## suspended 6-cation-layer-thick TiO2 membrane cut parallel to the (101) plane of anatase (I41/amd), (2×1) surface supercell, unpassivated, 2 Gd_Ti + 1 V_O per 39 Å², dopants in the top cation layer
LDA on r²SCAN+rVV10 geometries results
remark: the same calculation in r2SCAN+rVV10 missed its lab check
E_seg relative to the slab center (negative favors segregation): -0.387 eV per Gd

## substrate-free Hf0.5Zr0.5O2 film 6 cation layers thick, cut parallel to the (111) plane of the monoclinic P21/c crystal, Hf/Zr alternating plane by plane, clean surfaces, 2 substitutional Gd at Hf sites with 1 O vacancy in a 49 Å² lateral cell, dopants in the second cation layer from the surface
PBEsol on r²SCAN+rVV10 geometries results
remark: the same calculation in r2SCAN+rVV10 missed its lab check
E_seg relative to the slab center (negative favors segregation): -0.584 eV per Gd